crystal & symmetry & method & remark & formation energy per atom [eV/atom] \\
\hline
ordered Cu$_3$Sn$_{0.5}$Ge$_{0.5}$ & P-6m2, hexagonal & DFT-HSE06 & - & -0.02 \\
Au$_2$Cs$_3$I & Immm, orthorhombic & DFT-PBEsol & - & -0.64 \\
ordered Zr$_3$Sn$_{0.5}$Si$_{0.5}$ & Pm-3, cubic & DFT-PBEsol & - & -0.40 \\
Cu$_2$HfNbSi$_4$ & P4mm, tetragonal & DFT-PBEsol & - & -0.54 \\
Ge$_2$MoRu$_3$ & P4/mmm, tetragonal & DFT (LDA) & - & -0.16 \\
Nb$_2$PtZr & P4$_2$/mmc, tetragonal & DFT-PBEsol & - & -0.48 \\
RbAcSe2 & P63/mmc & DFT-HSE06 & - & -2.01 \\
Y6Zn4GaSn & C2/m & BEEF-vdW & - & -0.48 \\
Cu$_2$S$_3$Ti & C2/m, monoclinic & DFT-HSE06 & - & -0.91 \\
ORb$_4$Se & P4/mmm, tetragonal & DFT (LDA) & - & -1.08 \\
CoFe$_2$Pt$_2$ & I4mm, tetragonal & mBEEF & doubtful: it includes the strain energy of another functional's geometry & -0.32 \\
Pb$_7$S$_2$Se$_2$Te$_3$ & C2/m, monoclinic & optB88-vdW & - & -0.60 \\